Simulation summary

r2SCAN molecular dynamics predicts that the recoil ejection of Mo from the surface of initially clean Mo(100) with 7.6 N atoms added per nm² (Mo launched straight out along the surface normal, E_recoil = 7.991 eV, 9×Mo-Mo + 4×Mo-N bonds, 0.35 Å under the highest atom, A = 0.79 nm², T = 0 K, one run) has a greatest force pulling the Mo back of 3.76 eV/Å, a rise of the Mo at the greatest force of 1.53 Å, an angle of its flight from the normal (as the Mo comes clear) of 35 degrees, a kinetic energy of its lateral motion (as the Mo comes clear) of 0.27 eV, a kinetic energy of the slab (as the Mo comes clear) of 0.64 eV and a largest displacement in the slab (as the Mo comes clear) of 0.65 Å.